Calculated properties

TaWC$_{2}$ (010) (space group No. 12), 4.7 Å film by PBEsol => D(E) averaged from about 0.2 eV below to about 0.2 eV above E$_{F}$ 0.544 states/eV per atom
Zr$_{3}$Si (space group No. 86) by PET-MAD-S 1.6 (machine-learned potential) => formation enthalpy -0.61 eV/atom [experiment: formation enthalpy = -52 kcal/mol (single crystal, 298.15 K)]
GaAl3P4 (space group Cc) by LDA => cell volume per atom 20.1 Å³/atom
RbNiCl3 (space group P63/mmc) by rVV10+U => net magnetization 0.40 Bohr magnetons per atom